DFT-r2SCAN predicts that Al$_\text{Zn}$ in K$_{2}$ZnGe$_{2}$O$_{6}$ (C222$_{1}$) (site fraction 1/4) (remark: doubtful) has a substitution energy of -2.0 eV.
DFT-HSE06 gives Cl$_\text{S}$ (site 1 of 4) in Cd$_{5}$ZnS$_{4}$Se$_{2}$ (P1) (site fraction 1/8) a substitution energy of 1.0 eV.
DFT-PBEsol predicts that the CsCl-type VRu(1 1 0) surface (8.4 Å thick layer) has a density of states within about 0.2 eV of the Fermi level of 1.071 states/eV per atom.
rev-vdW-DF2 predicts that a sheet of NaOsOCl4 (C2/m) (1 layer) has a work function of 7.0 eV.
DFT-r2SCAN predicts that a (101) thin film of Mg$_{4}$GaSn (parent-cubic {111} orientation, thickness of about 11 Å, with replacement of the outermost magnesium by aluminum) (remark: doubtful) has a density of states within about 0.2 eV of the Fermi level of 0.355 states/eV per atom.
DFT (LDA) gives Pd$_\text{Cu}$ in AgCu$_{2}$PS$_{4}$ (Pmn2$_{1}$) (dopant: Pd, 25%) (remark: doubtful: the moment doesn't fit the electron count, so bands are partly filled on this k-mesh) a net spin moment of the cell of 0.578 μB and a largest spin moment on one atom of 0.207 μB.
DFT-HSE06 gives monoclinic K2CdGeSeS3 (Cm, No. 8) (remark: doubtful) a hole mass (harmonic mean over directions) of 0.876 m_e.
r2SCAN+SOC predicts that Sb substituting for Ir in Ca2IrCuN (P4/mmm) (1 in 6) has a density of states within about 0.4 eV of the Fermi level of 0.324 states/eV per atom.
DFT (LDA) gives v$_\text{In}^{×}$ in Ca$_{3}$PdIn$_{3}$Ge$_{2}$ (P31m) (27-atom cell, chemical potentials of the pure elements) (remark: doubtful: it includes the strain energy of another functional's geometry) a defect formation energy of 1.8 eV.
DFT-HSE06 predicts that a (001) thin film of PtCu$_{2}$ (thickness t ≈ 11 Å) has a work function of 5.3 eV.
MACE-MPA-0 (machine-learned potential) gives the RhNi$_{4}$Al$_{5}$(1 1 0) surface (P4/mmm) (6.1 Å thick layer) a surface energy of 1.6 J/m².
PET-OMAD-S (machine-learned potential) gives Pd$_{2}$Au$_{5}$Ag$_{2}$ (C2/m) a bulk modulus of 156 GPa.
rVV10 predicts that a sheet of SnGeS2Se2 (P21/m) (1 layer) has an energy of formation of -0.2 eV per atom.
r2SCAN+SOC predicts that v$_\text{Al}^{×}$ in Pd$_{3}$Au$_{2}$Al (C2/m) (36-atom cell, chemical potentials of the pure elements) (remark: doubtful: it includes the strain energy of another functional's geometry) has a defect formation energy of 3.0 eV.
DFT-PBEsol predicts that Zn$_\text{Ga}$ in YGaAl$_{2}$N$_{4}$ (Pm) (site fraction 1/4) has a net spin moment of the cell of 1 μB and a largest spin moment on one atom of 0.175 μB.
DFT-HSE06 predicts that the (010) surface of YMoN3 (Ama2) (14.4 Å film) has a calculated band gap of 2.2 eV.